{"compound": "pristine In₀.₅Ga₀.₅As (110) facet", "system": "surface In atom (bonded to 3 As, and to 2 O of the adsorbate; 2.4 Å below the adsorbate-free surface's top heavy atom) beside intact adsorbed RuO4, adsorption density 0.69 nm⁻²", "method": "r²SCAN ΔSCF on r²SCAN+rVV10 geometries", "remark": "its lab check passed, but had no case like this; the alloy is an ordered stand-in; a bond of the surface opens", "ΔBE(In 3d5/2) vs. the substrate peak [eV]": 0.02, "initial-state contribution to the In 3d5/2 core-level shift relative to the substrate peak [eV]": -0.23, "screening component of the substrate-referenced indium 3d5/2 binding-energy shift [eV]": 0.25}
{"compound": "hydroxylated cubic bixbyite In₂O₃(111) (3.4 bridging OH/nm²)", "system": "surface In atom (bonded to 5 O, and to O of the adsorbate; 1.4 Å below the adsorbate-free surface's top heavy atom; one of 2 alike) beside the adsorbed product of the step OH* + CF3COOH → O2CCF3* + H2O, adsorption density 0.56 nm⁻²", "method": "PBEsol ΔSCF on r²SCAN+rVV10 geometries", "remark": "its lab check passed, but had no case like this; the product may have lower forms", "ΔBE(In 3d5/2) vs. the substrate peak [eV]": 0.20}
{"compound": "hydroxylated (1̄11) face of monoclinic-phase HfO₂ bearing 2.3 terminal and 2.3 bridging OH groups per square nanometer", "system": "In atom (bonded to 3 Cl, and to 2 O of the surface) of intact adsorbed InCl3, adsorption density 0.76 nm⁻²", "method": "HSE06 ΔSCF on r²SCAN+rVV10 geometries", "remark": "not checked against measurements", "In 3d5/2 binding energy shift relative to In bonded to 3 Cl in gas-phase InCl₃ [eV]": -2.94}
{"compound": "pristine InAs (110) facet", "system": "surface In atom (bonded to H and 3 As; 0.1 Å below the adsorbate-free surface's top heavy atom) beside the adsorbed product of the step H2 → H* + H* (H2 dissociates at a bond to H), adsorption density 0.64 nm⁻²", "method": "PBEsol ΔSCF on r²SCAN+rVV10 geometries", "remark": "its lab check passed, but had no case like this; the product may have lower forms", "ΔBE(In 3d5/2) vs. the substrate peak [eV]": -0.12}
{"compound": "(101) face of alpha-cristobalite SiO₂ carrying 4.9 hydroxyls per square nanometre as single silanols", "system": "In atom (in CH5InN; bonded to N and C, and to 2 O of the surface) of the adsorbed product of the step O-InMe2* + NH3 → O-InMe(NH2)* + CH4 (earlier: InMe3 binds at O-H and loses Me as CH4), adsorption density 0.61 nm⁻²", "method": "r²SCAN ΔSCF on r²SCAN+rVV10 geometries", "remark": "not checked against measurements; the product may have lower forms", "ΔBE(In 3d5/2) vs. In bonded to 3 C in InMe3(g) [eV]": 0.66, "initial-state In 3d5/2 binding-energy shift with respect to In bonded to 3 C in the gas-phase InMe3 molecule [eV]": 1.22, "final-state part of the In 3d5/2 CLS vs. In bonded to 3 C in gas-phase trimethylindium [eV]": -0.56}